At the r²SCAN level, PdGeS [Pca21] (+1.5% biaxial strain in the (010) plane, other dimensions held) shows a threshold energy for strong absorption (10 per micrometer) of 0.953 eV, a R at 589 nm of 54.52 %, a real refractive index (589 nm) of 4.773, an imaginary part of the refractive index at 589 nm of 2.941, a real refractive index (193 nm) of 1.399 and an imaginary part of the refractive index at 193 nm of 1.699. At the r²SCAN level, Y₃AsS₃ [Cm] (lattice parameters set to In₃AsS₃ values) shows a threshold energy for strong absorption (10 per micrometer) of 2.299 eV, a R at 589 nm of 25.75 %, a real refractive index (589 nm) of 3.051, an imaginary part of the refractive index at 589 nm of 0.159, a real refractive index (193 nm) of 1.757 and an imaginary part of the refractive index at 193 nm of 1.652. At the HSE06 level, Ga₃AlAu₄Zr₄ [P4̄3m] shows a threshold energy for strong absorption (10 per micrometer) of 1.264 eV, a R at 589 nm of 46.01 %, a real refractive index (589 nm) of 4.870, an imaginary part of the refractive index at 589 nm of 1.275 and an imaginary part of the refractive index at 193 nm of 1.992. According to rev-vdW-DF2, Kr [Im3̄m] has a threshold energy for strong absorption (10 per micrometer) of 7.657 eV, a R at 589 nm of 3.800 %, a real refractive index (589 nm) of 1.484, an imaginary part of the refractive index at 589 nm of 0.000, a real refractive index (193 nm) of 1.657 and an imaginary part of the refractive index at 193 nm of 0.000. Experiment gives Kr (solid, Fm-3m) a refractive index of 1.367 (at 589 nm, 67 K). According to HSE06, TlSnAgS₃ [Cmcm] has a threshold energy for strong absorption (10 per micrometer) of 2.157 eV, a R at 589 nm of 34.38 %, a real refractive index (589 nm) of 3.789, an imaginary part of the refractive index at 589 nm of 0.404, a real refractive index (193 nm) of 1.557 and an imaginary part of the refractive index at 193 nm of 1.931. At the PBEsol level, BaSrZn2Cl8 [I-4] shows a threshold energy for strong absorption (10 per micrometer) of 5.040 eV, a R at 589 nm of 10.10 %, a real refractive index (589 nm) of 1.932, an imaginary part of the refractive index at 589 nm of 0.000, a real refractive index (193 nm) of 2.377 and an imaginary part of the refractive index at 193 nm of 0.426. At the HLE16 level, CuNbO3 [P21/c] (+1% biaxial strain in the (001) plane) shows a threshold energy for strong absorption (10 per micrometer) of 1.511 eV, a R at 589 nm of 33.47 %, a real refractive index (589 nm) of 3.018, an imaginary part of the refractive index at 589 nm of 1.414, a real refractive index (193 nm) of 1.268 and an imaginary part of the refractive index at 193 nm of 1.092. According to PBEsol0, Be4HgTe5 [I-4m2] has a threshold energy for strong absorption (10 per micrometer) of 3.195 eV, a R at 589 nm of 22.31 %, a real refractive index (589 nm) of 2.790, an imaginary part of the refractive index at 589 nm of 0.000, a real refractive index (193 nm) of 3.381 and an imaginary part of the refractive index at 193 nm of 2.723. According to TPSSh, ScCsSe₂ [Immm] (at p = 8 GPa) has a threshold energy for strong absorption (10 per micrometer) of 2.787 eV, a R at 589 nm of 19.86 %, a real refractive index (589 nm) of 2.608, an imaginary part of the refractive index at 589 nm of 0.009, a real refractive index (193 nm) of 1.918 and an imaginary part of the refractive index at 193 nm of 1.235. According to HSE03, Ba₂GeS₃ [C2/c] has a threshold energy for strong absorption (10 per micrometer) of 3.329 eV, a R at 589 nm of 20.44 %, a real refractive index (589 nm) of 2.650, an imaginary part of the refractive index at 589 nm of 0.000 and an imaginary part of the refractive index at 193 nm of 1.243. At the PBEsol level, Zn₂Be₂NaP₃ [R3m] (67% unlike-species pairs, R3m ordering) shows a threshold energy for strong absorption (10 per micrometer) of 1.895 eV, a R at 589 nm of 36.18 %, a real refractive index (589 nm) of 3.881, an imaginary part of the refractive index at 589 nm of 0.707, a real refractive index (193 nm) of 1.094 and an imaginary part of the refractive index at 193 nm of 2.636. At the rev-vdW-DF2 level, SO3 [P21/c] (+1% biaxial strain in the (001) plane) shows a threshold energy for strong absorption (10 per micrometer) of 5.984 eV, a R at 589 nm of 7.844 %, a real refractive index (589 nm) of 1.778, an imaginary part of the refractive index at 589 nm of 0.000, a real refractive index (193 nm) of 2.459 and an imaginary part of the refractive index at 193 nm of 0.299. According to revPBE0, Pb₃MgS₃Se [R3m] has a threshold energy for strong absorption (10 per micrometer) of 2.991 eV, a R at 589 nm of 31.74 %, a real refractive index (589 nm) of 3.580, an imaginary part of the refractive index at 589 nm of 0.061, a real refractive index (193 nm) of 1.214 and an imaginary part of the refractive index at 193 nm of 2.039. At the HSE12 level, AgBC₄N₄ [P4̄3m] shows a threshold energy for strong absorption (10 per micrometer) of 6.587 eV, a R at 589 nm of 4.857 %, a real refractive index (589 nm) of 1.565, an imaginary part of the refractive index at 589 nm of 0.000, a real refractive index (193 nm) of 2.068 and an imaginary part of the refractive index at 193 nm of 0.003. According to B3PW91, Hg₃BeSeTe₃ [Amm2] has a threshold energy for strong absorption (10 per micrometer) of 2.279 eV, a R at 589 nm of 29.01 %, a real refractive index (589 nm) of 3.280, an imaginary part of the refractive index at 589 nm of 0.404, a real refractive index (193 nm) of 1.977 and an imaginary part of the refractive index at 193 nm of 1.820. At the HSE06+D3 level, BNH5Br [Cmc21] shows a threshold energy for strong absorption (10 per micrometer) of 7.159 eV, a R at 589 nm of 5.919 %, a real refractive index (589 nm) of 1.643, an imaginary part of the refractive index at 589 nm of 0.000, a real refractive index (193 nm) of 1.940 and an imaginary part of the refractive index at 193 nm of 0.000. According to TASK, SnCaO₃ [P4/mbm] has a threshold energy for strong absorption (10 per micrometer) of 5.254 eV, a R at 589 nm of 8.542 %, a real refractive index (589 nm) of 1.826, an imaginary part of the refractive index at 589 nm of 0.000, a real refractive index (193 nm) of 2.069 and an imaginary part of the refractive index at 193 nm of 0.278. According to SCAN+rVV10, HfTeF₂ [Pmmn] has a threshold energy for strong absorption (10 per micrometer) of 2.249 eV, a R at 589 nm of 34.49 %, a real refractive index (589 nm) of 3.827, an imaginary part of the refractive index at 589 nm of 0.261, a real refractive index (193 nm) of 1.701 and an imaginary part of the refractive index at 193 nm of 1.487. At the r²SCAN level, Cu₂Mg₂Ba₃As₄ [P3̄m1] shows a threshold energy for strong absorption (10 per micrometer) of 1.754 eV, a R at 589 nm of 39.66 %, a real refractive index (589 nm) of 3.863, an imaginary part of the refractive index at 589 nm of 1.400, a real refractive index (193 nm) of 1.279 and an imaginary part of the refractive index at 193 nm of 2.031. According to r²SCAN, BaZn2As2 [P-3m1] (+1% biaxial strain in the (0001) plane) has a threshold energy for strong absorption (10 per micrometer) of 1.724 eV, a R at 589 nm of 41.00 %, a real refractive index (589 nm) of 4.079, an imaginary part of the refractive index at 589 nm of 1.364, a real refractive index (193 nm) of 1.203 and an imaginary part of the refractive index at 193 nm of 2.337. At the r2SCAN+D3(BJ) level, W₃Se₃S₂Te [Cm] shows a threshold energy for strong absorption (10 per micrometer) of 1.834 eV, a R at 589 nm of 39.50 %, a real refractive index (589 nm) of 4.316, an imaginary part of the refractive index at 589 nm of 0.524, a real refractive index (193 nm) of 2.017 and an imaginary part of the refractive index at 193 nm of 2.340. At the PBEsol level, SrPbHf2O6 [Imm2] (+1.5% biaxial strain in the (100) plane, other dimensions held) shows a threshold energy for strong absorption (10 per micrometer) of 3.912 eV, a R at 589 nm of 17.97 %, a real refractive index (589 nm) of 2.471, an imaginary part of the refractive index at 589 nm of 0.000, a real refractive index (193 nm) of 2.044 and an imaginary part of the refractive index at 193 nm of 1.905. At the HSE06+D3(BJ) level, Sn₄ZrS₄Se₆ [P3m1] shows a threshold energy for strong absorption (10 per micrometer) of 2.342 eV, a R at 589 nm of 30.90 %, a real refractive index (589 nm) of 3.487, an imaginary part of the refractive index at 589 nm of 0.225, a real refractive index (193 nm) of 2.571 and an imaginary part of the refractive index at 193 nm of 2.372. At the M06-SX level, GaAuSe₂ [P4₂/m] shows a threshold energy for strong absorption (10 per micrometer) of 4.270 eV, a R at 589 nm of 15.82 %, a real refractive index (589 nm) of 2.321, an imaginary part of the refractive index at 589 nm of 0.000, a real refractive index (193 nm) of 2.689 and an imaginary part of the refractive index at 193 nm of 1.444.